Computed values

Crystal & Case & Theory & Remark & Result \\
\hline
platinum at the (10$\bar{1}$2)[1$\bar{2}$10] symmetric tilt grain boundary in hcp ruthenium & solute coverage of one atom per 0.69 nm² & DFT-r2SCAN & not checked against measurements & free-surface segregation energy from a substitutional site in bulk Ru (negative if bound) (solute at its most stable site on either fracture surface) -0.80 eV \\
tungsten at the coincidence-lattice interface between Ru(0001) and the N-terminated (0001) face of WC-type TaN & areal solute density 1/1.01 nm⁻², commensurate 16:13 surface cells, θ = 13.9°, ε(TaN) = 2.2%, 2.2% & DFT-r2SCAN & not checked against measurements; an idealized interface, with no sites tried inside the TaN; may not be fully relaxed; the fracture surfaces are metastable & free-surface segregation energy from a substitutional site in bulk Ru (negative if bound) (solute on the Ru fracture surface) -0.43 eV \\